DFT results

- rearranged configuration of F- and NH-bearing amorphous Si3N4, one impact of a neutral 50 eV Ar atom, incident at 75° from the normal, on a line that passes 1.95 Å from F 0.4 Å below the top and 1.99 Å from H 0.7 Å above the top, slab at 0 K, depths below the host's highest atom, negative above it: r2SCAN molecular dynamics (remark: one trajectory, not a mean; a learned potential made the glass) gain in potential energy (at 168.6 fs) 4.85 eV, gain in potential energy (at 249.6 fs) 4.47 eV